Calculated properties

According to r²SCAN+SOC, PdAgSn<sub>4</sub> (P4/mmm) has a calculated bandgap energy of 0.00 eV.

At the LDA level, TaNbCo<sub>4</sub>Al<sub>2</sub> (P4/mmm) shows a calculated bandgap energy of 0.00 eV.

At the HSE12 level, Mg<sub>2</sub>Zn<sub>3</sub>Al<sub>2</sub> (C2/m) shows a calculated bandgap energy of 0.00 eV.

According to HSE06, LaYGa<sub>2</sub> (I4/mmm) has a calculated bandgap energy of 0.00 eV.

According to HSE06, the (100) surface of Pd<sub>2</sub>Ge (I4/mmm) (slab thickness = 13.9 Å) has a calculated bandgap energy of 0.00 eV.

According to HSE06, a (100) film of BaPt4Si4 (about 13 Å thick (on the ordered crystal's own axes), with Cu for the outermost Pt) has a calculated bandgap energy of 0.00 eV.

According to HSE06, WGeSi (Fmm2) has a calculated bandgap energy of 0.00 eV.

According to r²SCAN0, Zn<sub>5</sub>In<sub>2</sub>Te<sub>4</sub>Se<sub>4</sub> (C2) has a calculated bandgap energy of 2.27 eV.